Crystal; Space group; Method; Mean density of states in a window of roughly ±0.2 eV centred on EF [states/eV per atom]; Mean magnitude of the group velocity on the Fermi surface [10⁵ m/s]; Spin polarisation of the electronic states near the Fermi level [%]; Maximum local spin moment [Bohr magnetons]
InMnPCl; R3m; LDA; 0.610; 3.138; -16.75; 3.232